DFT results

| compound | symmetry | theory | result |
|---|---|---|---|
| Al2V4O9 | C2/c | r²SCAN+U shifted to the HSE06 gap | calculated onset above band gap 0.01 eV; onset of direct absorption at 10 per μm 2.67 eV; direct absorption at 589 nm 0.00 per μm; efficiency of an ideal solar cell 0.5 μm thick by direct absorption 15.6 % |
| RbAg3Se2 | C2/m | r²SCAN shifted to the HSE06 gap | calculated onset above band gap 0.10 eV; onset of direct absorption at 10 per μm 2.15 eV; direct absorption at 589 nm 9.5 per μm; efficiency of an ideal solar cell 0.5 μm thick by direct absorption 24.7 % |
| RbHgF | P4/nmm | r²SCAN+rVV10 shifted to the HSE06 gap | calculated onset above band gap 0.42 eV; onset of direct absorption at 10 per μm 1.95 eV; efficiency of an ideal solar cell 0.5 μm thick by direct absorption 17.7 % |
| Ba2SrBi2 | Cmc21 | r²SCAN shifted to the HSE06 gap+SOC | calculated onset above band gap 0.16 eV; onset of direct absorption at 10 per μm 1.77 eV; direct absorption at 589 nm 25 per μm; efficiency of an ideal solar cell 0.5 μm thick by direct absorption 26.1 % |
| KTl2MnBr6 | P-1 | r²SCAN+U+rVV10 shifted to the HSE06 gap | calculated onset above band gap 0.16 eV; onset of direct absorption at 10 per μm 1.39 eV; direct absorption at 589 nm 6.8 per μm; efficiency of an ideal solar cell 0.5 μm thick by direct absorption 25.8 % |
| NaLiMoCl6 | P-31c | r²SCAN+U shifted to the HSE06 gap | calculated onset above band gap 0.24 eV; onset of direct absorption at 10 per μm 2.87 eV; direct absorption at 589 nm 0.50 per μm; efficiency of an ideal solar cell 0.5 μm thick by direct absorption 22.8 % |
| KSbPo2 | C2/c | r²SCAN+rVV10 shifted to the HSE06 gap | calculated onset above band gap 0.10 eV; onset of direct absorption at 10 per μm 1.84 eV; efficiency of an ideal solar cell 0.5 μm thick by direct absorption 26.9 % |
| Ra3Ta2VO9 | P-3m1 | r²SCAN+U shifted to the HSE06 gap | calculated onset above band gap 0.34 eV; onset of direct absorption at 10 per μm 2.80 eV; direct absorption at 589 nm 0.00 per μm; efficiency of an ideal solar cell 0.5 μm thick by direct absorption 8.5 % |
| K3Sr2NpS6 | C2/m | r²SCAN+rVV10 shifted to the HSE06 gap | calculated onset above band gap 0.45 eV; onset of direct absorption at 10 per μm 2.92 eV; direct absorption at 589 nm 0.038 per μm; efficiency of an ideal solar cell 0.5 μm thick by direct absorption 11.2 % |
| K2PtS2 | Immm | r²SCAN shifted to the HSE06 gap | calculated onset above band gap 0.89 eV; onset of direct absorption at 10 per μm 3.65 eV; direct absorption at 589 nm 0.00 per μm; efficiency of an ideal solar cell 0.5 μm thick by direct absorption 2.2 % |
| SrYb(OH)2Br2 | P3m1 | r²SCAN shifted to the HSE06 gap | calculated onset above band gap 0.21 eV; onset of direct absorption at 10 per μm 3.51 eV; direct absorption at 589 nm 0.00 per μm; efficiency of an ideal solar cell 0.5 μm thick by direct absorption 12.0 % |
| Fe3Ga2Si3 | P-1 | r²SCAN shifted to the HSE06 gap | calculated onset above band gap 0.37 eV; onset of direct absorption at 10 per μm 0.90 eV; direct absorption at 589 nm 46 per μm; efficiency of an ideal solar cell 0.5 μm thick by direct absorption 5.5 % |
| NbSeS | P63mc | r²SCAN+rVV10 shifted to the HSE06 gap | calculated onset above band gap 0.04 eV; onset of direct absorption at 10 per μm 0.68 eV; direct absorption at 589 nm 14 per μm; efficiency of an ideal solar cell 0.5 μm thick by direct absorption 18.6 % |
| AgCd(SO4)2 | C2/m | r²SCAN shifted to the HSE06 gap | calculated onset above band gap 0.28 eV; onset of direct absorption at 10 per μm 1.89 eV; efficiency of an ideal solar cell 0.5 μm thick by direct absorption 21.9 % |
| InWOF2 | P4/mmm | r²SCAN+U shifted to the HSE06 gap | calculated onset above band gap 1.50 eV; onset of direct absorption at 10 per μm 2.61 eV; direct absorption at 589 nm 2.7 per μm; efficiency of an ideal solar cell 0.5 μm thick by direct absorption 2.0 % |
| Na2CeMnSe4 | P2/m | r²SCAN shifted to the HSE06 gap | calculated onset above band gap 0.21 eV; onset of direct absorption at 10 per μm 1.69 eV; direct absorption at 589 nm 14 per μm; efficiency of an ideal solar cell 0.5 μm thick by direct absorption 28.4 % |